Crystal & Space group & Method & Result \\
\hline
BaSrCa2Pt & P4/mmm & r2SCAN & interband ε2 at 0.5 eV 29; interband ε2 at 0.75 eV 24; interband ε2 at 1 eV 20; interband ε2 at 1.25 eV 19; interband ε2 at 1.5 eV 15; interband ε2 at 2 eV 9.1 \\
Al₄Au₂LaSi & #129 & r2SCAN & σ_abs/V for a small spherical nanoparticle in water at λ = 400–700 nm 12 μm²/μm³; σ_abs/V for a small spherical nanoparticle in water at λ = 700–1350 nm 6.1 μm²/μm³ \\